{"formula": "clean Ge(100)-p(2×2) with buckled dimers", "case": "reaction NH3 → NH2* + H* (dissociative adsorption), 1.28 nm² surface cell", "xc": "transition-state theory on RPBE//r2SCAN+rVV10", "remark": "r2SCAN+rVV10 missed its lab check on barriers", "log10 of the rate constant of crossing the barrier in s⁻¹ (from the adsorbed state, 400 °C)": 3.8}
{"formula": "Ge(001)-2x1:H", "case": "reaction H* + H* → H2(g) (recombinative desorption) at facing atoms of two dimer rows (Ge-H and Sn-H), 2.56 nm² surface cell", "xc": "transition-state theory on r2SCAN+rVV10", "remark": "this method missed its lab check on barriers", "log10 of the rate constant of crossing the barrier in s⁻¹ (300 °C)": -0.6, "log10 of the rate constant of crossing the barrier in s⁻¹ (400 °C)": 1.5, "log10 of the rate constant of crossing the barrier in s⁻¹ (500 °C)": 3.0}